Simulation summary

formula, space group, method, result
Ge₅Si₄C₃, No. 6, GGA-PBEsol, computed band gap 0.00 eV
Ba3InO, Pm-3m, TM, density of states within about 0.2 eV of the Fermi level 0.975 states/eV per atom
LaInSe2, R3m, r²SCAN, hole mass (harmonic mean over directions) 0.341 m_e
Cr₃Sn, No. 223, MACE-MPA-0 (machine-learned potential), shear modulus (Hill average) 34.82 GPa; Young's modulus (Hill average) 97.64 GPa; elastic constant C11 248.7 GPa; elastic constant C12 125.0 GPa; elastic constant C44 23.23 GPa; Poisson's ratio (Hill average) 0.402